First-principles data

Nb3PTe3 (space group P63/m) | r2SCAN meta-GGA | Te 5p PDOS per atom integrated over occupied states 4.1 | occupied Te 5p band center relative to the Fermi level -3.62 eV
ZrSc3Ge2C2 (space group P3m1) | r2SCAN meta-GGA | Sc 3d PDOS per atom integrated over occupied states 1.7 | Zr 4d PDOS per atom integrated over occupied states 2.9 | Ge 4s PDOS per atom integrated over occupied states 1.6 | occupied Ge 4s band center relative to the Fermi level -8.09 eV | Ge 4p PDOS per atom integrated over occupied states 2.9 | occupied Ge 4p band center relative to the Fermi level -2.14 eV
VCdCuO4 (space group Cmcm) | r2SCAN meta-GGA | O 2p PDOS per atom integrated over occupied states 5.0 | normalized first moment of the occupied O 2p projected density of states about the VBM -4.70 eV
Ce5Hf2O12 (space group C2/m) | r2SCAN+U | O 2p PDOS per atom integrated over occupied states 4.8 | occupied O 2p band center relative to the Fermi level -4.04 eV
SrRu2O6 (space group P63/mcm) | r2SCAN meta-GGA | Ru 4d PDOS per atom integrated over occupied states 5.6 | normalized first moment of the occupied Ru 4d projected density of states about the VBM -4.24 eV | O 2p PDOS per atom integrated over occupied states 4.9 | normalized first moment of the occupied O 2p projected density of states about the VBM -3.42 eV
In3Pd12Sb (space group P4/mmm) | r2SCAN meta-GGA | Sb 5s PDOS per atom integrated over occupied states 1.6 | occupied Sb 5s band center relative to the Fermi level -9.74 eV | Sb 5p PDOS per atom integrated over occupied states 3.0 | occupied Sb 5p band center relative to the Fermi level -4.86 eV
Ca2Ni5Zn5 (space group Pmmm) | r2SCAN meta-GGA | Ni 3d PDOS per atom integrated over occupied states 9.1 | occupied Ni 3d band center relative to the Fermi level -1.63 eV | Zn 3d PDOS per atom integrated over occupied states 10 | occupied Zn 3d band center relative to the Fermi level -7.48 eV
In2CoMg6 (space group P-62m) | r2SCAN meta-GGA | Co 3d PDOS per atom integrated over occupied states 8.2 | occupied Co 3d band center relative to the Fermi level -1.45 eV | In 5s PDOS per atom integrated over occupied states 1.6 | occupied In 5s band center relative to the Fermi level -5.52 eV | In 5p PDOS per atom integrated over occupied states 3.3 | occupied In 5p band center relative to the Fermi level -2.59 eV
Ru7Zr4Ge6 (space group Im-3m) | r2SCAN meta-GGA | Ge 4p PDOS per atom integrated over occupied states 2.9 | occupied Ge 4p band center relative to the Fermi level -3.56 eV
Ga4AuCu (space group P4/mmm) | r2SCAN meta-GGA | Cu 3d PDOS per atom integrated over occupied states 9.6 | occupied Cu 3d band center relative to the Fermi level -4.03 eV | Au 5d PDOS per atom integrated over occupied states 9.5 | occupied Au 5d band center relative to the Fermi level -5.73 eV | Ga 4s PDOS per atom integrated over occupied states 1.2 | occupied Ga 4s band center relative to the Fermi level -6.45 eV
MgCeN2 (space group Pnma) | r2SCAN meta-GGA | Ce 5d PDOS per atom integrated over occupied states 1.7 | normalized first moment of the occupied Ce 5d projected density of states about the VBM -2.51 eV | Ce 4f PDOS per atom integrated over occupied states 1.0 | normalized first moment of the occupied Ce 4f projected density of states about the VBM -1.12 eV | N 2p PDOS per atom integrated over occupied states 4.2 | normalized first moment of the occupied N 2p projected density of states about the VBM -1.86 eV
Rb3KAu2Sb2 (space group Pm) | r2SCAN+rVV10 | Sb 5s PDOS per atom integrated over occupied states 1.7 | normalized first moment of the occupied Sb 5s projected density of states about the VBM -8.44 eV | Sb 5p PDOS per atom integrated over occupied states 4.4 | normalized first moment of the occupied Sb 5p projected density of states about the VBM -1.36 eV
CeCuNpS4 (space group P21/m) | r2SCAN meta-GGA | Np 5f PDOS per atom integrated over occupied states 4.2 | occupied Np 5f band center relative to the Fermi level -0.63 eV | S 3p PDOS per atom integrated over occupied states 4.6 | occupied S 3p band center relative to the Fermi level -3.55 eV
MnPd6Sn (space group P4/mmm) | r2SCAN meta-GGA | Sn 5p PDOS per atom integrated over occupied states 2.4 | occupied Sn 5p band center relative to the Fermi level -4.27 eV
Au2SiBi (space group R-3m) | r2SCAN meta-GGA | Au 5d PDOS per atom integrated over occupied states 9.6 | occupied Au 5d band center relative to the Fermi level -5.21 eV | Si 3p PDOS per atom integrated over occupied states 2.9 | occupied Si 3p band center relative to the Fermi level -4.09 eV | Bi 6s PDOS per atom integrated over occupied states 1.9 | occupied Bi 6s band center relative to the Fermi level -11.03 eV
C12H32Br2CuO10 (space group P-1) | r2SCAN+rVV10 | Cu 3d PDOS per atom integrated over occupied states 9.3 | normalized first moment of the occupied Cu 3d projected density of states about the VBM -2.30 eV | H 1s PDOS per atom integrated over occupied states 0.6 | normalized first moment of the occupied H 1s projected density of states about the VBM -5.83 eV | C 2p PDOS per atom integrated over occupied states 2.7 | normalized first moment of the occupied C 2p projected density of states about the VBM -5.77 eV
Ir4NbLa2Si3 (space group P-4m2) | r2SCAN meta-GGA | La 5d PDOS per atom integrated over occupied states 2.2 | occupied La 5d band center relative to the Fermi level -2.79 eV | La 4f PDOS per atom integrated over occupied states 0.2 | occupied La 4f band center relative to the Fermi level -2.17 eV | Nb 4d PDOS per atom integrated over occupied states 4.2 | occupied Nb 4d band center relative to the Fermi level -2.87 eV
ZrFeSbO6 (space group P312) | r2SCAN+U | Sb 5p PDOS per atom integrated over occupied states 1.0 | normalized first moment of the occupied Sb 5p projected density of states about the VBM -4.75 eV | O 2p PDOS per atom integrated over occupied states 5.0 | normalized first moment of the occupied O 2p projected density of states about the VBM -2.55 eV
In2Ca3As4 (space group C2/c) | r2SCAN+rVV10 | In 5s PDOS per atom integrated over occupied states 1.0 | normalized first moment of the occupied In 5s projected density of states about the VBM -6.72 eV | In 5p PDOS per atom integrated over occupied states 1.9 | As 4s PDOS per atom integrated over occupied states 1.6 | normalized first moment of the occupied As 4s projected density of states about the VBM -10.55 eV | As 4p PDOS per atom integrated over occupied states 4.4
Sn5Nb6Er (space group R-3m) | r2SCAN meta-GGA | Er 5d PDOS per atom integrated over occupied states 2.2 | occupied Er 5d band center relative to the Fermi level -2.14 eV | Nb 4d PDOS per atom integrated over occupied states 4.3 | occupied Nb 4d band center relative to the Fermi level -1.98 eV | Sn 5s PDOS per atom integrated over occupied states 1.3 | occupied Sn 5s band center relative to the Fermi level -7.80 eV
RaSn2O4H2 (space group P2_1/m) | r2SCAN+rVV10 | Sn 5s PDOS per atom integrated over occupied states 1.4 | normalized first moment of the occupied Sn 5s projected density of states about the VBM -4.50 eV | Sn 5p PDOS per atom integrated over occupied states 1.4 | normalized first moment of the occupied Sn 5p projected density of states about the VBM -2.86 eV | O 2p PDOS per atom integrated over occupied states 5.1 | normalized first moment of the occupied O 2p projected density of states about the VBM -3.54 eV
CoMnScSi2 (space group I-4m2) | r2SCAN meta-GGA | Si 3p PDOS per atom integrated over occupied states 3.2 | occupied Si 3p band center relative to the Fermi level -3.81 eV
Gd3BiRh4O14 (space group R-3m) | r2SCAN meta-GGA | Gd 5d PDOS per atom integrated over occupied states 1.1 | occupied Gd 5d band center relative to the Fermi level -4.26 eV | Gd 4f PDOS per atom integrated over occupied states 7.1 | occupied Gd 4f band center relative to the Fermi level -3.49 eV | Bi 6s PDOS per atom integrated over occupied states 1.7 | occupied Bi 6s band center relative to the Fermi level -9.06 eV
C12H21NO4 (space group P1) | r2SCAN+rVV10 | N 2p PDOS per atom integrated over occupied states 3.9 | normalized first moment of the occupied N 2p projected density of states about the VBM -4.83 eV
VSn2KF8 (space group P-1) | r2SCAN+U+rVV10 | V 3d PDOS per atom integrated over occupied states 2.9 | normalized first moment of the occupied V 3d projected density of states about the VBM -2.30 eV | F 2p PDOS per atom integrated over occupied states 5.6 | normalized first moment of the occupied F 2p projected density of states about the VBM -4.83 eV
Cr2MnCuO6 (space group P1) | r2SCAN+U | Cu 3d PDOS per atom integrated over occupied states 9.2 | normalized first moment of the occupied Cu 3d projected density of states about the VBM -4.05 eV | Mn 3d PDOS per atom integrated over occupied states 4.8 | normalized first moment of the occupied Mn 3d projected density of states about the VBM -4.81 eV | Cr 3d PDOS per atom integrated over occupied states 4.1 | normalized first moment of the occupied Cr 3d projected density of states about the VBM -2.69 eV
Fe3LaSr2O9 (space group P-3m1) | r2SCAN+U | O 2p PDOS per atom integrated over occupied states 5.1 | normalized first moment of the occupied O 2p projected density of states about the VBM -2.55 eV
BaPbP2O7 (space group Pnma) | r2SCAN meta-GGA | Ba 5p PDOS per atom integrated over occupied states 5.9 | normalized first moment of the occupied Ba 5p projected density of states about the VBM -9.71 eV | Pb 6s PDOS per atom integrated over occupied states 1.9 | normalized first moment of the occupied Pb 6s projected density of states about the VBM -4.74 eV | Pb 6p PDOS per atom integrated over occupied states 0.8 | normalized first moment of the occupied Pb 6p projected density of states about the VBM -3.07 eV
Bi2In8Rh (space group Cm) | r2SCAN meta-GGA | Rh 4d PDOS per atom integrated over occupied states 8.5 | occupied Rh 4d band center relative to the Fermi level -2.46 eV | In 5s PDOS per atom integrated over occupied states 1.2 | occupied In 5s band center relative to the Fermi level -5.16 eV | In 5p PDOS per atom integrated over occupied states 1.8 | occupied In 5p band center relative to the Fermi level -3.47 eV
Cs4UO2(PO4)2 (space group P42/nmc) | r2SCAN meta-GGA | Cs 5p PDOS per atom integrated over occupied states 5.9 | normalized first moment of the occupied Cs 5p projected density of states about the VBM -6.53 eV | U 6d PDOS per atom integrated over occupied states 1.7 | normalized first moment of the occupied U 6d projected density of states about the VBM -3.74 eV | U 5f PDOS per atom integrated over occupied states 2.5 | normalized first moment of the occupied U 5f projected density of states about the VBM -2.15 eV
BiCuHf (space group I4/mmm) | r2SCAN+rVV10 | Hf 5d PDOS per atom integrated over occupied states 3.2 | occupied Hf 5d band center relative to the Fermi level -2.26 eV | Cu 3d PDOS per atom integrated over occupied states 9.7 | occupied Cu 3d band center relative to the Fermi level -3.55 eV | Bi 6s PDOS per atom integrated over occupied states 1.8 | occupied Bi 6s band center relative to the Fermi level -11.04 eV
VPuTlCl6 (space group P-31c) | r2SCAN+U | Tl 6s PDOS per atom integrated over occupied states 2.0 | normalized first moment of the occupied Tl 6s projected density of states about the VBM -4.24 eV | Tl 6p PDOS per atom integrated over occupied states 0.6 | Pu 6d PDOS per atom integrated over occupied states 1.7 | Pu 5f PDOS per atom integrated over occupied states 5.2 | normalized first moment of the occupied Pu 5f projected density of states about the VBM -1.06 eV